{"formula": "hexagonal GaPd₂Mg", "sg": "P6₃/mmc, hexagonal", "case": "Sn_Ga defect, substituted fraction x = 1/8", "xc": "DFT-r2SCAN", "near-Fermi-level density of states (DOS, window half-width ≈ 0.4 eV) [states/eV per atom]": 0.383}
{"formula": "Ag5In3", "sg": "P3m1", "case": "neutral Ag vacancy (site 2 of 5), 32-atom cell", "xc": "WC", "near-Fermi-level density of states (DOS, window half-width ≈ 0.4 eV) [states/eV per atom]": 0.334}
{"formula": "orthorhombic BiIn₂Pd₈", "sg": "Cmmm, orthorhombic", "xc": "DFT-r2SCAN", "near-Fermi-level density of states (DOS, window half-width ≈ 0.4 eV) [states/eV per atom]": 0.395}
{"formula": "monoclinic Ti₅O₂", "sg": "C2/c, monoclinic", "xc": "DFT-PBEsol", "near-Fermi-level density of states (DOS, window half-width ≈ 0.4 eV) [states/eV per atom]": 0.658, "Hill shear modulus [GPa]": 85.69, "isotropic Young's modulus in the Voigt–Reuss–Hill (VRH) scheme [GPa]": 221.6, "Hill-averaged Poisson ratio": 0.293, "longitudinal wave velocity of the polycrystalline aggregate [km s⁻¹]": 7.581, "aggregate shear-wave velocity V_S [km s⁻¹]": 4.103}
{"formula": "In3GaS4Te2", "sg": "Cm", "case": "N substituting for S (site 4 of 4), 1 in 12", "xc": "HSEsol", "near-Fermi-level density of states (DOS, window half-width ≈ 0.4 eV) [states/eV per atom]": 0.085}
{"formula": "orthorhombic Sc₂SbBi", "sg": "Pbcm, orthorhombic", "case": "Se_Bi defect, substituted fraction x = 1/8", "xc": "DFT-HSE06", "near-Fermi-level density of states (DOS, window half-width ≈ 0.4 eV) [states/eV per atom]": 0.230}
{"formula": "cubic AlScYMg", "sg": "F4̄3m, cubic", "xc": "HSE12s", "near-Fermi-level density of states (DOS, window half-width ≈ 0.4 eV) [states/eV per atom]": 0.526}
{"formula": "orthorhombic In₄CuAg", "sg": "Fmmm, orthorhombic", "case": "Pt_Cu defect, substituted fraction x = 1/4", "xc": "DFT-r2SCAN", "remark": "doubtful: the average over energy may be far from the value at the Fermi level itself, and can even change the other way", "near-Fermi-level density of states (DOS, window half-width ≈ 0.4 eV) [states/eV per atom]": 0.353}
{"formula": "trigonal Cu₂RuBa₃O₉", "sg": "P3̄m1, trigonal", "xc": "DFT-r2SCAN", "near-Fermi-level density of states (DOS, window half-width ≈ 0.4 eV) [states/eV per atom]": 0.408, "spin polarization ratio near the Fermi energy [%]": 57.27, "highest spin moment of any atom [μB]": 0.911}
{"formula": "D03 Fe3Ga", "sg": "Fm-3m", "case": "Pt substituting for Fe (next to 4 Fe and 4 Ga), 1 in 24", "xc": "DFT-PBEsol", "remark": "doubtful: the average over energy may be far from the value at the Fermi level itself, and can even change the other way", "near-Fermi-level density of states (DOS, window half-width ≈ 0.4 eV) [states/eV per atom]": 0.895}
{"formula": "In5Ga2Sb7", "sg": "F222", "case": "Hg substituting for In (site 3 of 3), 1 in 15", "xc": "DFT-PBEsol", "near-Fermi-level density of states (DOS, window half-width ≈ 0.4 eV) [states/eV per atom]": 0.418}
{"formula": "rhombohedral Ga₃AlAg₄Mg₄Ba₄", "sg": "R3m, rhombohedral", "xc": "DFT-PBEsol", "near-Fermi-level density of states (DOS, window half-width ≈ 0.4 eV) [states/eV per atom]": 0.639, "enthalpy of mixing ΔH_mix from the R3m end members BaMgAgGa and BaMgAgAl [meV/atom]": 0.161}
{"formula": "monoclinic Pd₃PtTe₈", "sg": "C2/m, monoclinic", "case": "Br_Te defect (site 2 of 3), substituted fraction x = 1/24", "xc": "r2SCAN-L", "near-Fermi-level density of states (DOS, window half-width ≈ 0.4 eV) [states/eV per atom]": 0.470}
{"formula": "trigonal TaSi₂", "sg": "P3₁12, trigonal", "case": "Sc_Ta defect, substituted fraction x = 1/9", "xc": "DFT-r2SCAN", "near-Fermi-level density of states (DOS, window half-width ≈ 0.4 eV) [states/eV per atom]": 0.256}
{"formula": "trigonal MoTi₂HfN₄", "sg": "P3̄m1, trigonal", "case": "neutral Hf_Ti defect, periodic cell with 32 atoms", "xc": "rev-vdW-DF2", "near-Fermi-level density of states (DOS, window half-width ≈ 0.4 eV) [states/eV per atom]": 0.469}
{"formula": "cubic AuSnTa₆", "sg": "Pm3̄, cubic", "xc": "SG4", "near-Fermi-level density of states (DOS, window half-width ≈ 0.4 eV) [states/eV per atom]": 1.177, "enthalpy of mixing ΔH_mix from the Pm3̄n end members Ta₃Sn and Ta₃Au [meV/atom]": 31.18}
{"formula": "monoclinic SnTiHf₂S₆Se₂", "sg": "Cm, monoclinic", "xc": "DFT-PBEsol", "near-Fermi-level density of states (DOS, window half-width ≈ 0.4 eV) [states/eV per atom]": 0.204}
{"formula": "orthorhombic Al₄PdRu₃", "sg": "Pmmm, orthorhombic", "xc": "DFT-PBEsol", "near-Fermi-level density of states (DOS, window half-width ≈ 0.4 eV) [states/eV per atom]": 0.517}
{"formula": "La2CoNiO5", "sg": "P-1", "xc": "N12", "near-Fermi-level density of states (DOS, window half-width ≈ 0.4 eV) [states/eV per atom]": 0.402, "spin polarization ratio near the Fermi energy [%]": -60.02, "highest spin moment of any atom [μB]": 1.239}
{"formula": "tetragonal AgAuLaGe₂", "sg": "I4̄m2, tetragonal", "case": "Ni_Au defect, with 20% nickel", "xc": "HSE12", "near-Fermi-level density of states (DOS, window half-width ≈ 0.4 eV) [states/eV per atom]": 0.233}
{"formula": "Ni2CuTeS5", "sg": "Cm", "xc": "HSE06+D3(BJ)", "near-Fermi-level density of states (DOS, window half-width ≈ 0.4 eV) [states/eV per atom]": 0.365}
{"formula": "orthorhombic Sn₃Ca₅H", "sg": "Fmmm, orthorhombic", "case": "neutral V_Ca defect (4-fold site), periodic cell with 36 atoms", "xc": "DFT-HSE06", "near-Fermi-level density of states (DOS, window half-width ≈ 0.4 eV) [states/eV per atom]": 0.406}
{"formula": "tetragonal Bi₂Pd₉Pt", "sg": "P4/mmm, tetragonal", "case": "neutral V_Bi defect, periodic cell with 24 atoms", "xc": "DFT-r2SCAN", "near-Fermi-level density of states (DOS, window half-width ≈ 0.4 eV) [states/eV per atom]": 1.109}
{"formula": "trigonal Al₃Cu₂", "sg": "P3̄m1, trigonal", "case": "Zr_Cu defect, substituted fraction x = 1/18", "xc": "AM05", "near-Fermi-level density of states (DOS, window half-width ≈ 0.4 eV) [states/eV per atom]": 0.316}